Calculated properties

When lead incorporated on the silicon sublattice in α-quartz SiO2 [P3221] (charge -1, spin 1/2, about C1 symmetry, nucleus: O with 1 Si at 1.57 Å and 1 Pb at 2.11 Å, 2.11 Å from the atom with the most spin) is calculated with hybrid DFT (HSE06), the isotropic ¹⁷O hyperfine constant A_iso is -66.4 MHz, the anisotropic part b of the ¹⁷O hyperfine interaction (A∥ = a_iso + 2b) is -9.83 MHz, the oxygen-17 quadrupole coupling constant (QCC) is -4.57 MHz, the ηQ is 0.59, the N↑ − N↓ in the atom's Voronoi cell is 0.060 electrons and the s contribution to the site's PAW-sphere spin magnetisation is 0.008 electrons.

When (Ca,W)-codoped HfO2 in the non-polar Pbcn phase, with Ca on 3.12% and W on 3.12% of cation sites (stress-free, one quasi-random Hf30CaWO64 cell) is calculated with HSE06 on r2SCAN+rVV10 geometries (remark: not checked against measurements), the E − E_Pca2_1 is -14.8 meV per formula unit.